In$_{2}$ZnPd$_{5}$ (space group Pbam) by DFT-r2SCAN => electric field gradient V$_{zz}$ at Zn 3.73 ×10²¹ V/m², Zn-site field-gradient asymmetry parameter 0.57, magnitude of the Zn quadrupole coupling constant 11.0 MHz, highest pure quadrupole resonance frequency of zinc 3.12 MHz, electric field gradient V$_{zz}$ at In 2.17 ×10²¹ V/m², In-site field-gradient asymmetry parameter 0.15
Sc2Ni2Ga3 (space group C2/m) by DFT-r2SCAN => C11 164 GPa, C12 81.9 GPa, C13 82.6 GPa, C22 200 GPa, C23 102 GPa, C33 182 GPa
Pd$_{7}$Co (space group I4/mmm) by DFT-r2SCAN => mean atoms-in-molecules (AIM) basin volume for Co 10.9 Å^3, mean atoms-in-molecules (AIM) basin volume for Pd 15.1 Å^3
In$_{4}$AgBa$_{5}$ (space group P4/mmm) by DFT-r2SCAN => mean atoms-in-molecules (AIM) basin volume for Ba 31.2 Å^3, mean atoms-in-molecules (AIM) basin volume for Ag 40.6 Å^3, mean atoms-in-molecules (AIM) basin volume for In 45.4 Å^3
NiFe$_{3}$Mo$_{2}$ (space group P6$_{3}$/mmc) by DFT-r2SCAN => ε$_{2}$^inter(0.5 eV) 111, ε$_{2}$^inter(0.75 eV) 92, ε$_{2}$^inter(1 eV) 58, ε$_{2}$^inter(1.25 eV) 51, ε$_{2}$^inter(1.5 eV) 44, ε$_{2}$^inter(2 eV) 33
Pt$_{2}$Er Laves phase by DFT-r2SCAN => K$_{0}$ 185 GPa
Sc2CrAgC (space group P4/mmm) by DFT-r2SCAN => ε$_{2}$^inter(0.5 eV) 31, ε$_{2}$^inter(0.75 eV) 25, ε$_{2}$^inter(1 eV) 21, ε$_{2}$^inter(1.25 eV) 19, ε$_{2}$^inter(1.5 eV) 18, ε$_{2}$^inter(2 eV) 13
Ti$_{6}$CN$_{3}$ (space group P2$_{1}$/m) by DFT-r2SCAN => calculated VBM–CBM gap 0.00 eV
MgLiKBr$_{4}$ (space group P2$_{1}$/m) by r2SCAN + SOC => valence-band spin splitting 0.00 meV, valence-band spin-splitting constant 0.00 eV Å, spin splitting Δ$_{CB}$ 0.00 meV, CB spin-splitting coefficient α 0.00 eV Å
Zn$_{3}$AuPd$_{4}$ (space group P4/mmm) by DFT-r2SCAN => calculated band gap including spin-orbit coupling 0.00 eV
RbH$_{2}$ICl$_{8}$ (space group P$\bar{1}$) by DFT-HSE06 => calculated VBM–CBM gap 3.22 eV
In$_{8}$IrCa$_{2}$ (space group P4/mmm) by DFT-r2SCAN => ε$_{2}$^inter(0.5 eV) 78, ε$_{2}$^inter(0.75 eV) 72, ε$_{2}$^inter(1 eV) 62, ε$_{2}$^inter(1.25 eV) 45, ε$_{2}$^inter(1.5 eV) 39, ε$_{2}$^inter(2 eV) 24